{"formula": "isolated slab with 6 metal-atom layers built from bulk P21/c Hf0.5Zr0.5O2 in the (010) orientation", "case": "alternating Hf and Zr planes, 2 NH3 adsorbed per 27 Å² cell on each surface", "xc": "r2SCAN+rVV10", "remark": "not checked against measurements; sensitive to the arrangement of H", "average bond distance in metal layer 1 counting from the face with the higher vacuum energy [angstrom]": 2.148, "average bond distance in metal layer 2 counting from the face with the higher vacuum energy [angstrom]": 2.135, "average bond distance in metal layer 3 counting from the face with the higher vacuum energy [angstrom]": 2.136, "average bond distance in metal layer 4 counting from the face with the higher vacuum energy [angstrom]": 2.135, "average bond distance in metal layer 5 counting from the face with the higher vacuum energy [angstrom]": 2.136, "average bond distance in metal layer 6 counting from the face with the higher vacuum energy [angstrom]": 2.148}
{"formula": "slab model of the orthorhombic Pca21 HfO2 (100) surface (free-standing, 6 cation layers)", "case": "polarization axis c, lattice free to relax in plane, areas based on the as-cleaved geometry, adsorbate-free", "xc": "r2SCAN+rVV10", "remark": "not checked against measurements; the film left that phase as it relaxed, and what it became depends on the search", "mean cation–anion bond length in cation layer 1 (numbered from the surface, average of the two faces) [angstrom]": 2.063, "mean cation–anion bond length in cation layer 2 (numbered from the surface, average of the two faces) [angstrom]": 2.112, "mean cation–anion bond length in cation layer 3 (numbered from the surface, average of the two faces) [angstrom]": 2.125}
{"formula": "free-standing ZrO2 slab (parent phase: antipolar orthorhombic Pbca, orientation: (100), cation layers: 6)", "case": "Miller indices refer to a 10.1 × 5.3 × 5.1 Å cell, 2×1 supercell, clean surfaces", "xc": "r2SCAN+rVV10", "remark": "not checked against measurements", "mean cation–anion bond length in cation layer 1 (numbered from the surface, average of the two faces) [angstrom]": 2.078, "mean cation–anion bond length in cation layer 2 (numbered from the surface, average of the two faces) [angstrom]": 2.141, "mean cation–anion bond length in cation layer 3 (numbered from the surface, average of the two faces) [angstrom]": 2.150}